DFT results

Formula & Case & Theory & Remark & Result \\
\hline
bare monoclinic WO3(001) & ordered monolayer of the carboxylic acid C7H5F9O2 (R-COOH → RCOO* + H*, R = 1H,1H,2H,2H-perfluorohexyl, H* on a surface anion), 3.69 molecules per nm², 2 per cell & BEEF-vdW on rev-vdW-DF2 geometries & not checked against measurements; protons moved, so the layer isn't quite the equation's product & reaction energy per molecule (from the uncoated surface and the gas, negative if favourable) -1.41 eV \\
bare (111)-oriented nickel surface & ordered monolayer of the phosphonic acid C10H6F17O3P (R-PO(OH)2 → RPO3H* + ½ H2, R = 1H,1H,2H,2H-perfluorodecyl), molecules packed at 3.21 per nm², 1 to a cell & optB88-vdW on rev-vdW-DF2 geometries & not checked against measurements & reaction energy per molecule (from the uncoated surface and the gas, negative if favourable) -2.74 eV \\
bare (111)-oriented iridium surface & ordered monolayer of the carboxylic acid C12H22O2 (R-COOH → RCOO* + ½ H2, R = undec-10-enyl), molecules packed at 5.24 per nm², 1 to a cell & rev-vdW-DF2 & not checked against measurements; a thicker slab probably binds a little more strongly & reaction energy per molecule (from the uncoated surface and the gas, negative if favourable) -1.54 eV; reaction energy per area (from the uncoated surface and the gas, negative if favourable) -8.1 eV/nm² \\
bare (111)-oriented silver surface & ordered monolayer of the phosphonic acid C8H19O3P (R-PO(OH)2 → RPO3* + H2, R = octyl), molecules packed at 4.63 per nm², 1 to a cell & r2SCAN+rVV10 on rev-vdW-DF2 geometries & not checked against measurements & reaction energy per molecule (from the uncoated surface and the gas, negative if favourable) -0.55 eV; work function of the uncoated surface 4.53 eV \\
bare (111)-oriented aluminum surface & ordered monolayer of the amine C6H7N (R-NH2 → RNH2*, R = phenyl), molecules packed at 3.63 per nm², 1 to a cell & optB88-vdW on rev-vdW-DF2 geometries & not checked against measurements; a thicker slab binds a little more weakly & reaction energy per molecule (from the uncoated surface and the gas, negative if favourable) -0.95 eV \\
adsorbate-free RuO$_{2}$(110) & ordered monolayer of the carboxylic acid C13H26O2 (R-COOH → RCOO* + H*, R = dodecyl, H* on a surface anion), molecules packed at 2.55 per nm², 1 to a cell & r2SCAN+rVV10 on rev-vdW-DF2 geometries & not checked against measurements; r2SCAN+rVV10's magnetism here may be an artefact; without spin, though the layer may be magnetic & reaction energy per molecule (from the uncoated surface and the gas, negative if favourable) -3.81 eV \\
adsorbate-free AlN(10$\bar{1}$0) & ordered monolayer of the phosphonic acid C12H27O3P (R-PO(OH)2 → RPO3H* + H*, R = dodecyl, H* on a surface anion), molecules packed at 4.32 per nm², 2 to a cell & optB88-vdW on rev-vdW-DF2 geometries & not checked against measurements; protons moved, so the layer isn't quite the equation's product; the molecules pull a cation off the surface, and may etch it & reaction energy per molecule (from the uncoated surface and the gas, negative if favourable) -7.12 eV \\
bare (111)-oriented rhodium surface & ordered monolayer of the thiol C7H8S (R-SH → RS* + ½ H2, R = benzyl), molecules packed at 3.22 per nm², 1 to a cell & r2SCAN+rVV10 on rev-vdW-DF2 geometries & not checked against measurements & reaction energy per molecule (from the uncoated surface and the gas, negative if favourable) -2.67 eV; work function of the uncoated surface 5.25 eV \\
hydroxylated α-Al$_{2}$O$_{3}$(0001) slab with 15.3 bridging OH per nm² of surface & ordered monolayer of the silanetriol C11H27NO3Si (O-H* + R-Si(OH)3 → O-Si(OH)2R* + H2O, R = 11-aminoundecyl), molecules packed at 5.11 per nm², 1 to a cell & rev-vdW-DF2 & not checked against measurements; the silanes aren't cross-linked & reaction energy per molecule (from the uncoated surface and the gas, negative if favourable) -0.89 eV; reaction energy per area (from the uncoated surface and the gas, negative if favourable) -4.6 eV/nm² \\
bare (111)-oriented palladium surface & ordered monolayer of the amine C8H19N (R-NH2 → RNH2*, R = octyl), molecules packed at 5.09 per nm², 1 to a cell & r2SCAN+rVV10 on rev-vdW-DF2 geometries & not checked against measurements; r2SCAN+rVV10's magnetism here may be an artefact & reaction energy per molecule (from the uncoated surface and the gas, negative if favourable) -1.52 eV; work function of the uncoated surface 5.34 eV \\
bare (0001)-oriented cobalt surface & ordered monolayer of the alcohol C18H38O (R-OH → RO* + ½ H2, R = octadecyl), molecules packed at 4.76 per nm², 1 to a cell & rev-vdW-DF2 & not checked against measurements & reaction energy per molecule (from the uncoated surface and the gas, negative if favourable) -2.25 eV; reaction energy per area (from the uncoated surface and the gas, negative if favourable) -10.7 eV/nm²; work function of the uncoated surface 5.23 eV \\
bare (110)-oriented tantalum surface & ordered monolayer of the amine C12H27N (R-NH2 → RNH2*, R = dodecyl), molecules packed at 4.35 per nm², 1 to a cell & optB88-vdW on rev-vdW-DF2 geometries & not checked against measurements & reaction energy per molecule (from the uncoated surface and the gas, negative if favourable) -2.29 eV \\
bare Cu(110) & ordered monolayer of the carboxylic acid C11H5F17O2 (R-COOH → RCOO* + ½ H2, R = 1H,1H,2H,2H-perfluorodecyl), 3.72 molecules per nm², 2 per cell & rev-vdW-DF2 & not checked against measurements; a thicker slab binds a little more weakly & reaction energy per molecule (from the uncoated surface and the gas, negative if favourable) -1.67 eV; reaction energy per area (from the uncoated surface and the gas, negative if favourable) -6.2 eV/nm² \\
adsorbate-free RuAl(110) & ordered monolayer of the thiol C12H23F3S (R-SH → RS* + ½ H2, R = 12,12,12-trifluorododecyl), molecules packed at 3.99 per nm², 1 to a cell & r2SCAN+rVV10 on rev-vdW-DF2 geometries & not checked against measurements; r2SCAN+rVV10's magnetism here may be an artefact & reaction energy per molecule (from the uncoated surface and the gas, negative if favourable) -3.35 eV; work function of the uncoated surface 4.81 eV \\
bare NiAl(110) & ordered monolayer of the thiol C10H5F17S (R-SH → RS* + ½ H2, R = 1H,1H,2H,2H-perfluorodecyl), 3.46 molecules per nm², 2 per cell & r2SCAN+rVV10 on rev-vdW-DF2 geometries & not checked against measurements & reaction energy per molecule (from the uncoated surface and the gas, negative if favourable) -2.10 eV; work function of the uncoated surface 4.87 eV \\
bare θ-TaN(0001), Ta termination & ordered monolayer of the amine C12H27N (R-NH2 → RNH2*, R = dodecyl), molecules packed at 4.48 per nm², 1 to a cell & r2SCAN+rVV10 on rev-vdW-DF2 geometries & not checked against measurements; the uncoated surface has a lower, rebuilt form & reaction energy per molecule (from the uncoated surface and the gas, negative if favourable) -2.13 eV \\
bare ZnO(10$\bar{1}$0) in the wurtzite structure & ordered monolayer of the carboxylic acid C12H24O3 (R-COOH → RCOO* + H*, R = 11-hydroxyundecyl, H* on a surface anion), molecules packed at 2.98 per nm², 1 to a cell & optB88-vdW on rev-vdW-DF2 geometries & not checked against measurements & reaction energy per molecule (from the uncoated surface and the gas, negative if favourable) -3.71 eV \\
bare tetragonal SrTiO3(001), TiO2-ended & ordered monolayer of the sulfonic acid C8H18O3S (R-SO3H → RSO3* + H*, R = octyl, H* on a surface anion), molecules packed at 4.95 per nm², 3 to a cell & rev-vdW-DF2 & not checked against measurements & reaction energy per molecule (from the uncoated surface and the gas, negative if favourable) -2.61 eV; reaction energy per area (from the uncoated surface and the gas, negative if favourable) -12.9 eV/nm² \\
hydroxylated m-ZrO$_{2}$($\bar{1}$11), 4.5 bridging OH groups per nm² & ordered monolayer of the silanetriol C12H28O3Si (O-H* + R-Si(OH)3 → O-Si(OH)2R* + H2O, R = dodecyl), molecules packed at 4.51 per nm², 2 to a cell & rev-vdW-DF2 & not checked against measurements; the silanes aren't cross-linked; includes a rearrangement of the surface & reaction energy per molecule (from the uncoated surface and the gas, negative if favourable) -1.92 eV; reaction energy per area (from the uncoated surface and the gas, negative if favourable) -8.6 eV/nm² \\
rutile SnO$_{2}$, clean (110) surface & ordered monolayer of the carboxylic acid C12H22O2 (R-COOH → RCOO* + H*, R = undec-10-enyl, H* on a surface anion), molecules packed at 3.11 per nm², 2 to a cell & BEEF-vdW on rev-vdW-DF2 geometries & not checked against measurements; sensitive to the slab's thickness & reaction energy per molecule (from the uncoated surface and the gas, negative if favourable) -2.74 eV \\
bare rutile TiO2(110) & ordered monolayer of the phosphonic acid C11H26NO3P (R-PO(OH)2 → RPO3H* + H*, R = 11-aminoundecyl, H* on a surface anion), 3.49 molecules per nm², 2 per cell & BEEF-vdW on rev-vdW-DF2 geometries & not checked against measurements; sensitive to the slab's thickness; protons moved, so the layer isn't quite the equation's product & reaction energy per molecule (from the uncoated surface and the gas, negative if favourable) -2.52 eV \\
adsorbate-free TiC(100) & ordered monolayer of the amine C8H19N (R-NH2 → RNH2*, R = octyl), molecules packed at 5.36 per nm², 1 to a cell & r2SCAN+rVV10 on rev-vdW-DF2 geometries & not checked against measurements & reaction energy per molecule (from the uncoated surface and the gas, negative if favourable) -1.46 eV; work function of the uncoated surface 4.54 eV \\
bare Ga$_{2}$O$_{3}$(010) in its β phase & ordered monolayer of the alcohol C10H5F17O (R-OH → RO* + H*, R = 1H,1H,2H,2H-perfluorodecyl, H* on a surface anion), molecules packed at 2.91 per nm², 2 to a cell & r2SCAN+rVV10 on rev-vdW-DF2 geometries & not checked against measurements; the uncoated surface has a lower, rebuilt form & reaction energy per molecule (from the uncoated surface and the gas, negative if favourable) -3.06 eV \\
Ge(111), with one H on each top Ge atom & ordered monolayer of the alkene C20H40 (Ge-H* + R-CH=CH2 → Ge-CH2CH2R*, R = octadecyl), 3.61 molecules per nm², 1 per cell & r2SCAN+rVV10 on rev-vdW-DF2 geometries & not checked against measurements & reaction energy per molecule (from the uncoated surface and the gas, negative if favourable) -2.94 eV \\
bare Ru(0001) & ordered monolayer of the thiol C6H5F9S (R-SH → RS* + ½ H2, R = 1H,1H,2H,2H-perfluorohexyl), 3.17 molecules per nm², 2 per cell & BEEF-vdW on rev-vdW-DF2 geometries & not checked against measurements & reaction energy per molecule (from the uncoated surface and the gas, negative if favourable) -2.24 eV; work function of the uncoated surface 5.23 eV \\
bare Au(111) & ordered monolayer of the sulfonic acid C10H5F17O3S (R-SO3H → RSO3* + ½ H2, R = 1H,1H,2H,2H-perfluorodecyl), 2.75 molecules per nm², 1 per cell & r2SCAN+rVV10 on rev-vdW-DF2 geometries & not checked against measurements; without the herringbone reconstruction & reaction energy per molecule (from the uncoated surface and the gas, negative if favourable) -1.12 eV; work function of the uncoated surface 5.28 eV \\
bare GaN(10-10) & ordered monolayer of the phosphonic acid C18H39O3P (R-PO(OH)2 → RPO3H* + H*, R = octadecyl, H* on a surface anion), 2.43 molecules per nm², 2 per cell & r2SCAN+rVV10 on rev-vdW-DF2 geometries & not checked against measurements; protons moved, so the layer isn't quite the equation's product & reaction energy per molecule (from the uncoated surface and the gas, negative if favourable) -6.80 eV \\
bare (111)-oriented platinum surface & ordered monolayer of the alcohol C10H5F17O (R-OH → RO* + ½ H2, R = 1H,1H,2H,2H-perfluorodecyl), molecules packed at 3 per nm², 1 to a cell & rev-vdW-DF2 & not checked against measurements & reaction energy per molecule (from the uncoated surface and the gas, negative if favourable) -0.16 eV; reaction energy per area (from the uncoated surface and the gas, negative if favourable) -0.5 eV/nm²; work function of the uncoated surface 5.98 eV \\
bare (0001)-oriented titanium surface & ordered monolayer of the thiol C18H38S (R-SH → RS* + ½ H2, R = octadecyl), molecules packed at 5.39 per nm², 2 to a cell & r2SCAN+rVV10 on rev-vdW-DF2 geometries & not checked against measurements; r2SCAN+rVV10's magnetism here may be an artefact; without spin, though the layer may be magnetic & reaction energy per molecule (from the uncoated surface and the gas, negative if favourable) -4.53 eV \\
bare monoclinic HfO$_{2}$(001) substrate & ordered monolayer of the carboxylic acid C8H8O2 (R-COOH → RCOO* + H*, R = benzyl, H* on a surface anion), molecules packed at 2.53 per nm², 2 to a cell & optB88-vdW on rev-vdW-DF2 geometries & not checked against measurements; the surface may rebuild to a lower form; includes a rearrangement of the surface & reaction energy per molecule (from the uncoated surface and the gas, negative if favourable) -3.28 eV \\
bare (110)-oriented niobium surface & ordered monolayer of the carboxylic acid C5H10O2 (R-COOH → RCOO* + ½ H2, R = butyl), molecules packed at 5.21 per nm², 2 to a cell & r2SCAN+rVV10 on rev-vdW-DF2 geometries & not checked against measurements; a carboxylate has bent over, and binds through its carbon too & reaction energy per molecule (from the uncoated surface and the gas, negative if favourable) -3.54 eV \\
bare WC(0001), ending in W & ordered monolayer of the carboxylic acid C5H10O2 (R-COOH → RCOO* + ½ H2, R = butyl), molecules packed at 5.47 per nm², 2 to a cell & BEEF-vdW on rev-vdW-DF2 geometries & not checked against measurements; a carboxylate has bent over, and binds through its carbon too & reaction energy per molecule (from the uncoated surface and the gas, negative if favourable) -1.73 eV \\